gas-phase dissociative electron attachment e⁻ + Si(NMe2)(OEt) → Si(NMe2) + OEt⁻ / PBE0-D3(BJ)//ωB97X-D3(BJ) (remark: not checked against measurements) / Eth (thermochemical, 0 K): 2.85 eV
amorphous InGaZnO4 of low density (4.75 g/cm³), Zn atom (with a share of the trapped electrons; neighbours O at 1.92 and 1.93 Å; nearest metal In at 2.51 Å; 4.99 Å from the defect) at interstitial H (charge -1; as a hydroxyl; nearest metals Ga at 2.4 Å, In at 2.5 Å, Zn at 2.7 Å, In at 2.9 Å and In at 3.0 Å) / DFT-r2SCAN (remark: a learned potential made the glass; metals trap two of the electrons, and in HSE06 such forms are almost never as stable as charge +1) / increase in s-electron count within the atomic sphere relative to the same atom without the defect: 0.11